With r2SCAN meta-GGA, we obtain for S-decorated asymmetric Σ75 (3 -4 0)/(2 -11 10) GB (52.2°) in fcc Ir (lowest arrangement found, 3.61 solute atoms per nm²) (remark: not checked against measurements; the solute changed the boundary's structure) an average segregation energy per solute atom, referenced to the solute's most stable site in bulk Ir (negative = bound) of -2.98 eV.